Computed values

r2SCAN+rVV10 predicts that a (010)-oriented surface of Cu6InGe in Pmm2 has a surface energy σ of 1.49 J m⁻². DFT (r2SCAN) gives a (100)-oriented surface of CaAuIn in Pnma a surface energy σ of 0.92 J m⁻². DFT (r2SCAN) predicts that a (10-14)-oriented surface of HfTaC2 in R-3m has a surface energy σ of 1.75 J m⁻². DFT (r2SCAN) gives a (10-12)-oriented surface of La5Si3 in P63/mcm a surface energy σ of 0.81 J m⁻². DFT (r2SCAN) predicts that the (210) surface of Fe3Si in Fm-3m has a surface energy σ of 2.26 J m⁻². DFT (r2SCAN) predicts that a (11-22)-oriented surface of Mn4FeGe3 in P-31m has a surface energy σ of 1.31 J m⁻². DFT (r2SCAN) predicts that a (210)-oriented surface of FeB2 in Pnma (spin-paired calculation) has a surface energy σ of 2.77 J m⁻². DFT (r2SCAN) predicts that the (10-11) surface of Sr2MgNi16 in R3m has a surface energy σ of 1.49 J m⁻². DFT (r2SCAN) gives a (101)-oriented surface of UNiAs2 in P4/nmm a surface energy σ of 1.11 J m⁻². DFT (r2SCAN) gives the (11-20) surface of CdZn4S5 in P3m1 a surface energy σ of 0.42 J m⁻². DFT (r2SCAN) predicts that a (10-14)-oriented surface of Y2N in R-3m has a surface energy σ of 1.04 J m⁻². DFT (r2SCAN) gives a (010)-oriented surface of ZrFe4Si2 in Pnnm a surface energy σ of 2.31 J m⁻².